Computed values

When N diffusion along the coincidence interface of Cu(111) with Ru(0001) (matched at 13:12 surface cells, rotated by 16.1°, Ru strained by -2.7% and -2.7%) is calculated with RPBE (remark: the same calculation in r2SCAN missed its lab check; an idealized interface), the migration barrier of the interstitial N (along [-101]) is 1.11 eV and the migration barrier of the interstitial N (along [1-21]) is 1.11 eV.